DFT results

At the DFT (r2SCAN) level, the (331) surface of Ra2PbTiO6 (Fm-3m) shows a surface energy of 0.90 J/m2.
At the r2SCAN+rVV10 level, the (100) surface of tetragonal LiGaSiSe<sub>4</sub> (I-4, tetragonal) shows a surface energy of 0.63 J/m2.
At the DFT (r2SCAN) level, the (100) surface of L10 FeNi (P4/mmm) shows a surface energy of 2.57 J/m2.
At the r2SCAN+rVV10 level, the (010) surface of monoclinic Mg<sub>6</sub>Be<sub>24</sub>Se<sub>25</sub>S<sub>5</sub> (Pm, monoclinic) shows a surface energy of 0.66 J/m2.
According to DFT (r2SCAN), the (10-1) surface of monoclinic AlBO<sub>3</sub> (aluminum orthoborate) (P2<sub>1</sub>/c, monoclinic) has a surface energy of 1.36 J/m2.
According to DFT (r2SCAN), the (100) surface of α-magnesium hydride has a surface energy of 0.65 J/m2.
According to r2SCAN+rVV10, the (100) surface of TlSe-type InGaSe<sub>2</sub> (I4/mcm, tetragonal) (remark: perhaps lowered by a distortion) has a surface energy of 0.32 J/m2.
At the DFT (r2SCAN) level, the (001) surface of Zn2SnSi2As2Se (P-4m2) shows a surface energy of 0.62 J/m2.
According to DFT (r2SCAN), the (115) surface of orthorhombic iron iridium boride Fe<sub>5</sub>IrB<sub>2</sub> (Amm2, orthorhombic) has a surface energy of 2.72 J/m2.
At the DFT (PBEsol) level, the (11-20) surface of hexagonal Cs<sub>2</sub>GeO<sub>3</sub> (cesium metagermanate) (P6<sub>3</sub>, hexagonal) shows a surface energy of 0.16 J/m2.
According to DFT (PBEsol), the (100) surface of tetragonal gallium hafnium niobium oxide GaHf<sub>2</sub>NbO<sub>8</sub> (I-42m, tetragonal) has a surface energy of 1.34 J/m2.
At the r2SCAN+rVV10 level, the (11-20) surface of trigonal beryllium tin telluride Be<sub>13</sub>SnTe<sub>14</sub> (P3m1, trigonal) shows a surface energy of 0.54 J/m2.